First-principles data

compound; symmetry; case; theory; result; experiment
lithium metatantalate; No. 63; -; PBE; ε(0) 9.0; LiTaO3 (trigonal, R3c): static permittivity = 43 (single crystal)
Mo₂SeTe₃; No. 156; +2% [0001] uniaxial strain; r2SCAN; calculated minimum direct band gap 0.763 eV; -
VNbCN; R3m; -; PBEsol; average volume per atom 9.8 Å3/atom; -
Ti₂GeSi₃; No. 5; ε_biax = -4.5% in the (001) plane, all other strains zero; vdW-DF-cx; calculated bandgap 0.00 eV; -
Ga3AlAs4; I-42m; +1.5% biaxial strain in the (100) plane; rev-vdW-DF2; average volume per atom 24.1 Å3/atom; -
ReO3-type tungstic oxide; -; -1.5% [001] uniaxial strain; SevenNet-l3i5 (machine-learned potential); lowest ω_opt(Γ) (< 0 if imaginary) -146.5 cm^-1; -
Na₅Cl₄Br; No. 139; -; PET-OMat-S (machine-learned potential); ΔHf -1.90 eV atom⁻¹; -
chalcopyrite magnesium silicon nitride; -; -1.6% [001] uniaxial strain; PBE; average transverse strain 0.609 %; -
GeSi₃O₈; No. 65; under biaxial strain of +2.4% in the (001) plane; SevenNet-0 (machine-learned potential); "strain energy Es 12.40 meV per atom; mean in-plane stress (negative in compression) 9.199 GPa"; -
Sc₂Hf₂O₅Se₂; No. 139; under 4 GPa pressure; r²SCAN+rVV10; calculated minimum direct band gap 1.732 eV; -
Na₂AgSn; No. 194; +0.75% [0001] uniaxial strain; PBE+D3(BJ); average volume per atom 25.4 Å3/atom; -
VTa₂NbS₈; No. 47; under biaxial strain of -2% in the (001) plane; PBEsol; "a 3.219 Å; b 8.173 Å; lattice constant c 8.444 Å; density ρ 5.698 g/cm^3; mean NN distance 2.356 Å; d_min(S–first shell) 2.291 Å"; -